First-principles data

gaseous ZrC20H40O5, the monomer of Zr2(thd)2(OiPr)6, from the crystal with space group P-1, 1 formula unit per primitive cell, an ordered model of a disordered crystal
functional: rev-vdW-DF2
lowest ω_harm: 6 cm^-1